HSE06 run on SnGe3 (#160), neutral Sn-on-Ge antisite defect (SnGe) (site 6 of 6), simulation box of 32 atoms finished: density of states N(E) averaged over approximately E_F ± 0.4 eV = 0.043 states/eV per atom
HISS run on AlGa2Ca (#62) finished: density of states N(E) averaged over approximately E_F ± 0.4 eV = 0.212 states/eV per atom
PBEsol run on Nb2MnS6, neutral S vacancy (VS) (site 1 of 3) in a sheet, simulation box of 27 atoms (remark: not the ground state) finished: density of states N(E) averaged over approximately E_F ± 0.4 eV = 0.346 states/eV per atom, spin polarization around the Fermi energy = -10.47 %, net magnetic moment of the simulation cell (spin only) = 8.591 μB, highest spin magnetic moment among all atomic sites = 2.924 μB
PBEsol run on InZnCo2Ir2Ti2 (#115), Cd dopant on a Zn site (CdZn), substitution level 1/4 finished: density of states N(E) averaged over approximately E_F ± 0.4 eV = 0.501 states/eV per atom, spin polarization around the Fermi energy = 34.04 %, net magnetic moment of the simulation cell (spin only) = 4.29 μB, highest spin magnetic moment among all atomic sites = 0.648 μB
LDA run on MoV3Ta2 (#166) (remark: doubtful: the average over energy may be far from the value at the Fermi level itself, and can even change the other way) finished: density of states N(E) averaged over approximately E_F ± 0.4 eV = 0.777 states/eV per atom
rVV10 run on Ge2SbTe3 (P21/m) finished: density of states N(E) averaged over approximately E_F ± 0.4 eV = 0.293 states/eV per atom
HSE06 run on Al5Ag6 (#8), neutral Al vacancy (VAl) (next to 4 Ag and 8 Al), simulation box of 33 atoms finished: density of states N(E) averaged over approximately E_F ± 0.4 eV = 0.263 states/eV per atom
r2SCAN+SOC run on ZnIr2Hf (#225), neutral Zn vacancy (VZn), simulation box of 32 atoms (remark: doubtful) finished: density of states N(E) averaged over approximately E_F ± 0.4 eV = 0.245 states/eV per atom